Q: What does r2SCAN ΔSCF on r2SCAN+rVV10 geometries give for a surface Hf atom (bonded to 6 O, and to O of the adsorbate; 3.8 Å below the adsorbate-free surface's top heavy atom) beside reacted MoO2Cl2 (split into ClMoO2 (on Hf and O) and Cl (on Hf)) on amorphous HfO2 with a surface fluorine density of 6.7 nm⁻² (0.84 nm⁻² coverage) (remark: its lab check passed, but had no case like this; one small patch, and a learned potential made the glass; the surface is metastable, as it has a lower form; other products may be lower; less sure for a transition metal in a compound)?
A: The ΔE_B(Hf 4f7/2) relative to the substrate line is 0.24 eV, the initial-state part of BE(Hf 4f7/2) − BE(substrate Hf 4f7/2) is 0.25 eV and the Hf 4f7/2 core-level shift from the substrate line (final-state part only) is -0.01 eV.